Simulation summary

PBEsol ΔSCF on r²SCAN+rVV10 geometries gives a surface Ti atom (bonded to 5 N, and to N of the adsorbate; 0.1 Å below the adsorbate-free surface's top heavy atom; one of 2 alike) beside intact adsorbed SiH(NMe2)3 on bare TiN (100) substrate (coverage = 0.86/nm2) (remark: its lab check passed, but had no case like this) an EB(Ti 2p3/2) − EB(substrate Ti 2p3/2) of -0.01 eV. RPBE ΔSCF on r²SCAN+rVV10 geometries gives a surface Ti atom (bonded to 8 Si, and to F of the adsorbate; level with the adsorbate-free surface's top heavy atom) beside intact adsorbed HF on bare (001) surface of C54-TiSi₂ (coverage = 0.64/nm2) (remark: its lab check passed, but had no case like this; the thin slab distorts; the surface is metastable, as it has a lower form) an EB(Ti 2p3/2) − EB(substrate Ti 2p3/2) of 0.60 eV.